DFT results

1. gas-phase dissociation TaCl4(OtBu)⁺ → TaCl4⁺ + OtBu: ωB97M-V//ωB97X-D3(BJ) (remark: not checked against measurements) dissociation energy at 0 K 1.89 eV
2. the gas-phase dissociation HfOBr⁻ → HfBr⁻ + O: ωB97M-V//ωB97X-D3(BJ) (remark: not checked against measurements) dissociation energy at 0 K 8.84 eV
3. the gas-phase dissociation (SiMe2OMe)2O⁺ (rearranged) → CH3Si(O)(CH3)OCH3⁺ (rearranged) + SiMe2(OMe), parent molecule: 1,3-dimethoxytetramethyldisiloxane: ωB97M-V//ωB97X-D3(BJ) (remark: not checked against measurements) dissociation energy at 0 K 3.55 eV
4. gas-phase dissociation GaMe2(dmae)⁺ → GaMe2 + dmae⁺ (rearranged), dmae: 2-dimethylaminoethoxo: ωB97M-V//ωB97X-D3(BJ) (remark: not checked against measurements) dissociation energy at 0 K 1.58 eV
5. the gas-phase dissociation MgCl(OMe)⁻ → Mg(OMe)⁻ + Cl: ωB97M-V//ωB97X-D3(BJ) (remark: not checked against measurements) dissociation energy at 0 K 4.20 eV
6. the gas-phase dissociation Fe(CO)4⁻ → Fe(CO)3⁻ + CO: ωB97M-V//ωB97X-D3(BJ) (remark: not checked against measurements; unsure, as CCSD(T) disagrees; a ground state's spin is unsure) dissociation energy at 0 K 1.84 eV
7. TeS2⁻(g) → TeS⁻(g) + S(g): ωB97M-V//ωB97X-D3(BJ) (remark: not checked against measurements) dissociation energy at 0 K 3.15 eV
8. VOBr⁻(g) → VBr⁻(g) + O(g): ωB97M-V//ωB97X-D3(BJ) (remark: not checked against measurements; unsure, as CCSD(T) disagrees; a ground state's spin is unsure) dissociation energy at 0 K 6.82 eV
9. the gas-phase dissociation SnMe3⁻ → SnMe2 + CH3⁻: ωB97M-V//ωB97X-D3(BJ) (remark: not checked against measurements) dissociation energy at 0 K 3.17 eV
10. loss of H⁻ from gaseous NH⁻ leaving a neutral N atom: ωB97M-V//ωB97X-D3(BJ) (remark: not checked against measurements) dissociation energy at 0 K 3.00 eV
11. gas-phase dissociation GeHMe⁻ → GeH⁻ + CH3: ωB97M-V//ωB97X-D3(BJ) (remark: not checked against measurements) dissociation energy at 0 K 2.33 eV
12. gas-phase dissociation Si(NMe2)(OMe)3⁺ → Si(OMe)3 + NMe2⁺: ωB97M-V//ωB97X-D3(BJ) (remark: not checked against measurements; a ground state's spin is unsure; the ion is taken intact, though it has a lower isomer) dissociation energy at 0 K 5.59 eV
13. reaction MoHF5⁺(g, rearranged) → MoHF4(g) + F⁺(g): ωB97M-V//ωB97X-D3(BJ) (remark: not checked against measurements) dissociation energy at 0 K 12.82 eV
14. gas-phase dissociation c-C4F8O⁻ (much stretched) → C4F7O⁻ (SMILES F[C]1OC(F)(F)C(F)(F)C1(F)F) + F, parent molecule: octafluorotetrahydrofuran: ωB97M-V//ωB97X-D3(BJ) (remark: not checked against measurements) dissociation energy at 0 K 3.01 eV
15. unimolecular decomposition WCl5(SH)⁻ → SH + WCl5⁻ in vacuum: ωB97M-V//ωB97X-D3(BJ) (remark: not checked against measurements; far from the other functionals) dissociation energy at 0 K 1.85 eV
16. gas-phase dissociation HfCp(OH)2⁻ → HfCp(OH) + OH⁻: ωB97M-V//ωB97X-D3(BJ) (remark: not checked against measurements; spin-contaminated) dissociation energy at 0 K 3.79 eV
17. gas-phase dissociation SnH(OMe)2⁺ → SnH(OMe)⁺ + OCH3: ωB97M-V//ωB97X-D3(BJ) (remark: not checked against measurements) dissociation energy at 0 K 2.94 eV
18. the gas-phase dissociation GaH2(NMe3)⁻ → GaH2⁻ + NMe3: ωB97M-V//ωB97X-D3(BJ) (remark: not checked against measurements) dissociation energy at 0 K 0.27 eV
19. gas-phase dissociation Zr(NMe2)2⁻ → Zr(NMe2) + NMe2⁻: ωB97M-V//ωB97X-D3(BJ) (remark: not checked against measurements; a ground state's spin is unsure) dissociation energy at 0 K 3.64 eV
20. gas-phase dissociation Mg(CF3)2⁺ (rearranged) → Mg(CF3) + CF3⁺: ωB97M-V//ωB97X-D3(BJ) (remark: not checked against measurements) dissociation energy at 0 K 2.34 eV
21. gas-phase dissociation LaCl3(NHMe2)⁺ (in loosely held pieces) → LaCl2(NHMe2) + Cl⁺: ωB97M-V//ωB97X-D3(BJ) (remark: not checked against measurements) dissociation energy at 0 K 9.89 eV
22. gas-phase elimination of an atomic iodine anion from AsOI2⁻ to leave AsOI: ωB97M-V//ωB97X-D3(BJ) (remark: not checked against measurements) dissociation energy at 0 K 1.53 eV
23. gas-phase dissociation AlCl3(NHMe2)⁺ (in loosely held pieces) → AlCl2(NHMe2) + Cl⁺: ωB97M-V//ωB97X-D3(BJ) (remark: not checked against measurements) dissociation energy at 0 K 8.86 eV
24. gas-phase dissociation tBuSH⁻ (in loosely held pieces) → tBu + SH⁻, parent molecule: tert-butanethiol: ωB97M-V//ωB97X-D3(BJ) (remark: not checked against measurements; the ion is at best metastable) dissociation energy at 0 K 0.27 eV